| Crystal | Space group | System | Method | Remark | ⁶⁹Ga isotropic hyperfine coupling [MHz] | ⁶⁹Ga anisotropic hyperfine parameter b (A∥ = a + 2b) [MHz] |
|---|---|---|---|---|---|---|
| wurtzite GaN | P63mc | Fe_Ga-Ge_Ga complex, charge +1, spin 5/2, about Cs symmetry, nucleus: Ga with 4 N at 1.95 Å, 3.19 Å from the atom with the most spin | DD-PBE0 on HSE06 geometries | the isotropic part lacks core polarization | 5.87 | 1.22 |
| monoclinic Ga2O3 | - | Hg_Ga defect, charge 0, spin 1/2, on the Ga site with 6 O at a mean 2.00 Å, about C1 symmetry, nucleus: Ga with 6 O at 1.94 to 2.04 Å, 3.13 Å from the atom with the most spin | r2SCAN on HSE06 geometries | the isotropic part lacks core polarization; in a test radical the isotropic part was over 25% off the all-electron value | -22.2 | -0.32 |
| zinc-blende AsGa | - | Ta_Ga defect, charge +1, spin 1/2, about D2d symmetry, nucleus: Ga with 4 As at 2.45 to 2.50 Å, 4.04 Å from the atom with the most spin, mean of 4 alike | PBEsol on HSE06 geometries | the isotropic part lacks core polarization | 3.17 | -0.71 |